{"compound": "(2×1) O overlayer of 0.5 ML coverage on W(110), O in threefold hollows", "system": "recoil ejection of O from the surface, kick 25° from the outward normal at a random open azimuth to the outermost O, which has 3 O-W bonds to the surface, 1.13 nm² cell at 0 K", "method": "PBEsol on r²SCAN geometries", "remark": "the same calculation in r2SCAN missed its lab check on differences between elements' cohesive energies", "rigid dissociation energy for loss of neutral O (no atoms relaxed) [eV]": 7.95}
{"compound": "monolayer of MoS2, then modified (added F: 1.4 per nm²)", "system": "recoil ejection of SF2 from the surface, kick along the outward normal to the group SF2 as a whole, which has 3 S-Mo bonds to the surface and whose S lies 1.35 Å below the highest atom, 1.40 nm² cell at 0 K", "method": "RPBE on r²SCAN geometries", "remark": "not checked against measurements", "ΔE for removal of neutral SF2 to infinity (all atoms frozen) [eV]": 1.71}
{"compound": "initially bare Mo(100), then modified (added F: 15.2 per nm²)", "system": "recoil ejection of MoF3 from the surface, kick along the outward normal to the group MoF3 as a whole with ligands that it shared with its neighbours, which has 9 Mo-Mo and 3 F-Mo bonds to the surface and whose Mo lies 1.35 Å below the highest atom, 0.79 nm² cell at 0 K", "method": "r2SCAN", "remark": "this method missed its lab check on differences between elements' cohesive energies", "ΔE for removal of neutral MoF3 to infinity (all atoms frozen) [eV]": 8.50}
{"compound": "rearranged form of amorphous SiO2 with F", "system": "recoil ejection of SiF from the surface, kick along the outward normal to the group SiF as a whole, which has 3 Si-O bonds to the surface and whose Si lies 1.22 Å below the highest atom, 1.45 nm² cell at 0 K", "method": "PBEsol on r²SCAN geometries", "remark": "not checked against measurements; a learned potential made the glass", "ΔE for removal of neutral SiF to infinity (all atoms frozen) [eV]": 16.34}
{"compound": "initially bare monoclinic HfO2(-111), then modified (O replaced by 2 Cl: 0.8 per nm²)", "system": "recoil ejection of HfCl2 from the surface, kick along the outward normal to the group HfCl2 as a whole with ligands that it shared with its neighbours, which has 5 Hf-O and 3 Cl-Hf bonds to the surface and whose Hf lies 1.77 Å below the highest atom, 1.31 nm² cell at 0 K", "method": "PBEsol on r²SCAN geometries", "remark": "not checked against measurements", "ΔE for removal of neutral HfCl2 to infinity (all atoms frozen) [eV]": 19.29}
{"compound": "initially bare MgO(100) surface with O replaced by 2 F (0.7 per nm²)", "system": "recoil ejection of MgF2 from the surface, MgF2 kicked as a unit along the outward surface normal, shared ligands included, bound by 4 Mg-O and 5 F-Mg bonds, Mg 1.41 Å below the topmost atom, 1.41 nm² supercell, T = 0 K", "method": "HSE06 on r²SCAN geometries", "remark": "not checked against measurements", "ΔE for removal of neutral MgF2 to infinity (all atoms frozen) [eV]": 13.75}
{"compound": "pristine Al(110)", "system": "recoil ejection of Al from the surface, outward normal recoil of Al (11 Al-Al surface bonds, depth 1.28 Å below the top atom), cell area 0.90 nm², 0 K", "method": "r2SCAN", "remark": "this method missed its lab check on differences between elements' cohesive energies", "rigid dissociation energy for loss of neutral Al (no atoms relaxed) [eV]": 4.32}
{"compound": "bare a-Al2O3", "system": "recoil ejection of O from the surface, PKA: outermost O with 2 O–Al bonds to the surface, direction: outward normal, cell: 1.11 nm², temperature: 0 K", "method": "PBEsol on r²SCAN geometries", "remark": "not checked against measurements; a learned potential made the glass", "rigid dissociation energy for loss of neutral O (no atoms relaxed) [eV]": 8.73}